Calculated properties

tetragonal Ta4N5 [I4/m], Bi replacing N, the lowest of the inequivalent sites; r2SCAN; Bader charge on Bi: 0.35 e; Bi site moment, m(Bi): 0 μ_B; trace of the relaxation volume tensor: 15.0 Å³; shortest bismuth-nitrogen distance: 2.40 Å; shortest bismuth-tantalum distance: 2.75 Å
an extra Bi atom in amorphous Ni50Ta50, relaxed from the largest voids, mean over sites; r2SCAN (remark: a learned potential made the glass); Bader charge of Bi at the saddle point of the lowest-barrier hop: -0.31 e; Bi Bader volume in the transition state for the lowest-barrier migration hop: 21.2 Å³; magnetic moment on Bi at the transition state for the lowest-energy-barrier hop: 0 μ_B; nearest-neighbour distance of Bi at the saddle point of the lowest-barrier hop: 2.49 Å